Computed values

an isolated pair of neutral Mo and Au atoms, lowest electronic state found, spin-unrestricted by scalar-relativistic r2SCAN => N↑ − N↓ at 0.35 Å separation 1, N↑ − N↓ at 0.4 Å separation 3, N↑ − N↓ at 0.45 Å separation 3, N↑ − N↓ at 0.5 Å separation 3, N↑ − N↓ at 0.6 Å separation 3, N↑ − N↓ at 0.7 Å separation 5
uncovered (110) face of molybdenum, Si atom (bonded to 3 Cl and Si; one of 2 alike) of intact adsorbed Si2Cl6, adsorption density 0.89 nm⁻² by r2SCAN ΔSCF on r2SCAN+rVV10 geometries (remark: its lab check passed, but had no case like this; at best metastable, as a reacted form is lower) => binding energy E_b of the silicon 2p3/2 level with respect to the Fermi energy after calibration to one experimental line 102.59 eV
Zr5Sn3S (P63/mcm), r2SCAN-relaxed structure by r2SCAN+SOC + Boltzmann transport with a constant mean free path (remark: not checked against measurements) => transverse Lorentz-force magnetoresistance Δρ/ρ (mean over three axes, B × MFP = 100 T nm) 2.1 %, transverse Lorentz-force magnetoresistance Δρ/ρ (mean over three axes, B × MFP = 1000 T nm) 52 %, three-axis-averaged longitudinal orbital magnetoresistance at Bλ = 100 T·nm 1.0 %, three-axis-averaged longitudinal orbital magnetoresistance at Bλ = 1000 T·nm 21 %
amorphous InGaZnO4 (a-InGaZnO4), O atom (bonded to 1 In, 2 Ga and 2 Zn; 3.04 Å from the defect) at interstitial H (charge -1; as H on metal; nearest metals Zn at 1.7 Å, Ga at 1.9 Å, In at 3.0 Å, In at 3.3 Å and Zn at 3.4 Å) by LAK on r2SCAN geometries (remark: such values missed their lab check; a learned potential made the glass; usually not the lowest form at this charge) => ¹⁷O quadrupolar coupling constant C_Q 2.17 MHz
clean (0001) facet of Ru, reaction [C5H14NSi]* + HfI4 → I* + [C5H14NSi]HfI3* at a full inhibitor layer of (dimethylamino)trimethylsilane (bound by SiMe3(NMe2) → SiC5H14N* + ½ H2; 1.9 per nm²), at a gas pressure of 10 Pa, in a 1.57 nm² simulation cell by transition-state theory on optB88-vdW//r2SCAN+rVV10 (remark: not checked against measurements; an unconfirmed saddle; the product can fall back, so it assumes a further step that takes 1 s; with estimated vibrations) => log10(net TOF / s⁻¹) at 150 °C, without competing reactions -5.3, log10(net TOF / s⁻¹) at 250 °C, without competing reactions -7.0, log10(net TOF / s⁻¹) at 350 °C, without competing reactions -8.1
amorphous In-Ga-O with In:Ga = 1:5, O atom (bonded to 3 Ga; 3.35 Å from the defect) at an O vacancy holding one H (charge +1; as H on metal; the missing O was bonded to 3 Ga; nearest metals Ga at 1.8 Å, Ga at 2.2 Å, Ga at 2.3 Å, Ga at 2.8 Å and Ga at 3.4 Å) by r2SCAN meta-GGA (remark: such values missed their lab check; a learned potential made the glass) => ¹⁷O quadrupolar coupling constant C_Q 5.98 MHz, asymmetry η_Q of the quadrupole coupling tensor 0.47
first intermediate in the aqueous cleavage of the Si-Si bond of SiH(OSiH3)(SiH3)-SiH3 (a cluster model of silicon's native oxide) by HF2⁻, 3 further explicit waters, etchant at 1 mol/L, associative path; at this point: adduct by B3LYP-D4/C-PCM => Si-Si bond distance (bond to the leaving group) 2.352 Å, internuclear separation R(Si–F) of the new bond 1.916 Å, angle between the newly formed bond and the leaving-group bond 84 degrees
titanium disilicide (TiSi2) (Fddd), randomly distributed H interstitials, 6.2 for every 100 atomic sites of the perfect crystal by DFT (PBEsol) => RMS atomic displacement from lattice sites 0.06 Å, largest principal strain against the perfect crystal at equal volume (in any cell, uncertain by up to 2 points) 0.3 %, mean number of silicon neighbours around an interstitial 1.9, mean number of titanium neighbours around an interstitial 2